La2Au2Zn4InGa in C222 was studied in HSE06 (remark: doubtful: the cell and its end members may not have kept one structure), where its energy relative to the composition-weighted average of LaAuZn2In and LaAuZn2Ga in their I-4m2 forms equals 0.429 meV/atom.